Computed values

According to r²SCAN+U+rVV10, tetragonal CsRb2FeCl5 (I4/mcm, tetragonal) has a principal EFG component V_zz at the Cs site of -3.76 ×10²¹ V/m², a quadrupole asymmetry parameter for cesium of 0.00, a Cs quadrupolar coupling constant C_Q (absolute value) of 0.312 MHz, a highest ν_NQR(Cs) of 0.067 MHz, a principal EFG component V_zz at the Rb site of -3.99 ×10²¹ V/m² and a quadrupole asymmetry parameter for rubidium of 0.04.

At the HSE06 level, monoclinic TlMn2SbCl8 (C2/m, monoclinic) shows a calculated energy band gap of 3.2 eV.

According to r2SCAN, orthorhombic Mg3Ag3In2 (Pmmn, orthorhombic) has an electron occupation of the 4d subshell per silver atom of 9.8, a DOS-weighted average of E − E_F over occupied Ag 4d states of -5.37 eV, an electron occupation of the 5s subshell per indium atom of 1.5, a DOS-weighted average of E − E_F over occupied In 5s states of -5.98 eV, an electron occupation of the 5p subshell per indium atom of 3.1 and a DOS-weighted average of E − E_F over occupied In 5p states of -3.05 eV.

At the r²SCAN+rVV10 level, monoclinic C10H10ClNO3 (P21, monoclinic) shows a hole effective mass at 9° from the c axis of 1.5 m0, a m*_h,b of 3.2 m0 and a m_h* (9° from a*) of 14 m0.

At the r2SCAN level, orthorhombic MoPd2Ge3 (Pmc21, orthorhombic) shows a reflectivity at 450 nm of 49 %, a reflectivity at 550 nm of 49 %, a reflectivity at 633 nm of 51 % and a reflectivity at 650 nm of 51 %.

At the r²SCAN+rVV10 level, monoclinic CsRb2KBr4 (P2/m, monoclinic) shows a mean atomic volume of 41 Å³ per atom.

At the r²SCAN shifted to the HSE06 gap level, monoclinic BaCoN3 (C2/m, monoclinic) shows a calculated absorption edge offset above E_g of 0.09 eV, a direct-transition absorption onset at α = 10 × 10⁴ cm⁻¹ of 2.21 eV, an α_direct at λ = 589 nm of 1.1 per μm and an ideal solar cell efficiency for a 0.5 μm thick absorber with direct absorption only of 19.9 %.

At the r2SCAN level, orthorhombic ZrTiAuN (Cmcm, orthorhombic) shows a principal EFG component V_zz at the Zr site of -5.05 ×10²¹ V/m², a quadrupole asymmetry parameter for zirconium of 0.69, a Zr quadrupolar coupling constant C_Q (absolute value) of 21.5 MHz, a highest ν_NQR(Zr) of 5.99 MHz, a principal EFG component V_zz at the Ti site of 0.72 ×10²¹ V/m² and a quadrupole asymmetry parameter for titanium of 0.48.